Calculated properties

compound; symmetry; theory; r2SCAN band gap with spin-orbit coupling [eV]
triclinic Cs₄PoO₄; P1̄; r²SCAN+SOC; 2.48